Computed values

DFT-LDA gives A15 Nb₃Te a formation energy of -0.2 eV per atom.

DFT (PBEsol) gives TaNbGa (space group I4mm) a formation energy of -0.2 eV per atom.

OFR2 gives Hf4Co2NiPd (space group Pmm2) (2 + 2 superlattice) (remark: doubtful: it includes the strain energy of another functional's geometry) a formation energy of -0.5 eV per atom.

HSE06 hybrid DFT predicts that C2 Cr1 Mo1 Ta1 V1 (space group #6) (1 + 1 superlattice) has a formation energy of -0.2 eV per atom.